## Cd₁₄SnTe₁₆ (P4̄2m, tetragonal)
r²SCAN+rVV10 results
rigidity modulus: 13 GPa
Young's modulus: 36 GPa

## Sr4MnTi3O12 (Im-3m), (110) surface
r²SCAN+U results
specific surface energy: 1.40 J/m2

## wurtz-stannite CdLi₂S₄Si
r2SCAN results
ρ: 2.84 g/cc
formation energy with respect to competing phases: -31 meV/atom
cohesive energy per atom: 3.72 eV/atom
experiment: density = 2.88 g/cm³ (orthorhombic, X-ray density)

## Sr4GeTe2 (Cc)
r²SCAN+rVV10 results
net magnetization: 0.00 μB per atom